DFT results

crystal; space group; case; method; result
B2CoFe2Pd; Pma2; -; PET-OMat-S (machine-learned potential); V/N 9.7 Å^3/atom
AsIn6P5; Pm; (001) in-plane biaxial strain of +1%; GGA-PBEsol; V/N 26.2 Å^3/atom
BSb; -; sheet, +1.2% in-plane biaxial strain; GGA-PBE; conduction band minimum below the vacuum level 4.21 eV
S3SeSnW; P3m1; (0001) in-plane biaxial strain of -1%; r2SCAN+D3(BJ); lattice strain perpendicular to the (0001) planes 0.366 %